Calculated properties

PbSbO2Cl in I4mm, (110) surface by band alignment in G0W0 (on r²SCAN's bands) => ionisation energy by G0W0 7.06 eV, electron affinity by G0W0 at the most stable face 4.08 eV
TlSn2F5 in P21/m, (010) surface, against: Si by band alignment in G0W0 (on r²SCAN's bands) => ionisation energy by G0W0 7.36 eV, electron affinity by G0W0 2.10 eV, barrier for electrons from silicon by G0W0 at the most stable face 2.52 eV, barrier for holes from silicon by G0W0 at the most stable face 1.42 eV, limiting barrier from silicon by G0W0 1.42 eV
thorium silicate (ThSiO<sub>4</sub>) in No. 141, (100)-oriented surface by band alignment in G0W0 (on r²SCAN's bands) => ionisation energy by G0W0 8.98 eV, electron affinity by G0W0 at the most stable face 0.23 eV
niobium dioxide bromide (NbO<sub>2</sub>Br) in No. 11, (001)-oriented surface by band alignment in G0W0 (on r²SCAN's bands) => ionisation energy by G0W0 8.58 eV, electron affinity by G0W0 at the most stable face 5.18 eV